DFT results

According to PET-OMat-S+D3(BJ) (machine-learned potential), the Cl_S defect (site 6 of 7) in monoclinic MgCd2Zn4S7 (Cm, no. 8) (1 in 14) has a ΔE_sub of 0.43 eV.

At the HSE06 level, Zn substituting for Ga (site 5 of 6) in Ga6NP3As2 (Pm) (1 in 12) (remark: doubtful: it includes the strain energy of another functional's geometry) shows a ΔE_sub of 0.55 eV.

According to r2SCAN, the Pb_Sn defect in thoreaulite (Ta2SnO6) (1 in 4) has a ΔE_sub of -0.29 eV.

According to PBEsol, the As_Se defect in monoclinic CsGaSe2 (C2/c, no. 15) (1 in 16) has a ΔE_sub of 2.10 eV.

At the SOGGA11 level, the Al_W defect (next to 3 S and 3 Te) in trigonal Ta2W2S7Te (P3m1, no. 156) (1 in 8) (remark: doubtful: it includes the strain energy of another functional's geometry) shows a ΔE_sub of 1.67 eV.

According to PBEsol, the Cs_K defect in monoclinic KH3O2 (P2_1/c, no. 14) (1 in 8) has a ΔE_sub of 0.24 eV.

According to PBEsol, the Cu_Au defect in orthorhombic La2Au (Pnma, no. 62) (1 in 8) has a ΔE_sub of 1.43 eV.

According to PBEsol, the Se_F defect (site 1 of 3) in monoclinic Na3ScF6 (P2_1/c, no. 14) (1 in 24) has a ΔE_sub of 6.29 eV.

According to PBEsol, the Pt_Ni defect in monoclinic NiAg2CuO4 (P2/m, no. 10) (1 in 4) has a ΔE_sub of 0.75 eV.

At the LDA level, the Br_Se defect (4-fold site) in Chevrel-phase Mo6BiSe8 (1 in 16) (remark: doubtful: it includes the strain energy of another functional's geometry) shows a ΔE_sub of 0.09 eV.

At the PBEsol level, the C_O defect (site 1 of 5) in triclinic CaGe2O5 (1 in 20) shows a ΔE_sub of 7.72 eV.

At the r2SCAN level, the Cd_Al defect in tetragonal ordered ZrIn0.5Al0.5 (P4/mmm, no. 123) (1 in 8) shows a ΔE_sub of 0.87 eV.